{"compound": "Mo(110) (clean surface)", "system": "surface Mo atom (bonded to 10 Mo, and to 2 C of the adsorbate; level with the adsorbate-free surface's top heavy atom) beside the adsorbed product of the step W(CO)6 → W(CO)5* + CO*, coverage 0.89 per nm²", "method": "RPBE ΔSCF on r2SCAN+rVV10 geometries", "remark": "its lab check passed, but had no case like this; the product may have lower forms", "Fermi-referenced Mo 3d5/2 XPS binding energy calibrated to a single measured peak [eV]": 227.58, "molybdenum 3d5/2 core-electron binding energy shift (ΔCEBE) from the same level in the substrate [eV]": -0.32}